Simulation summary

crystal; space group; system; theory; remark; binding energy of the complex for E_F = E_v + E_g/2 (positive means attraction) [eV]; binding energy of the complex for n-type limit, E_F = E_c (positive means attraction) [eV]
monoclinic hafnium dioxide; P2₁/c; complex formed by F at an interstitial site and a Nb dopant on a Hf site; HSE06; "Nb_Hf–F_i can rearrange into a lower defect; F_i can rearrange into a lower defect"; 0.31; -0.02